Calculated properties

| formula | space group | theory | conduction-band effective mass [m0] |
|---|---|---|---|
| Cd2GeSiP4 | I-4 | DFT-PBEsol | 0.24 |
| CdAl4As4S | R3m | DFT-r2SCAN | 0.34 |
| CdBaH2O2F2 | Pm | mTASK | 0.59 |
| InLuN2 | I41/amd | MVS | 0.18 |
| AgYSrSe3 | Cmcm | DFT-r2SCAN | 0.70 |
| half-Heusler PdTiGe | - | GLLB-SC | 0.90 |
| Rb2SeCl4IBr | I4mm | rMGGAC | 0.52 |
| LiLuSeTe | P3m1 | MVS | 0.73 |
| Tl3NaFr2Cl6 | Amm2 | r2SCAN+rVV10 | 0.60 |
| NaRhTe2 | R3m | DFT-HSE06 | 0.22 |
| In3AsO4 | P63 | DFT-r2SCAN | 0.51 |
| ordered RhBiSe0.25S0.75 | R3 | DFT-PBEsol | 0.42 |
| ordered Hg0.2Zn0.8S0.2Se0.8 | R3m | TASK | 0.16 |
| Lu2S2Se | Immm | rev-vdW-DF2 | 0.36 |
| CuGaSeS | Cc | DFT-PBEsol | 0.08 |
| CdHg3O4 | Pm | r2SCAN+D3(BJ) | 1.64 |